First-principles data

Within r2SCAN+rVV10, the (10-11) NiSn surface [P6/mmm, No. 191] (5.2 Å film) is found to have a surface formation energy of 1.23 J m-2.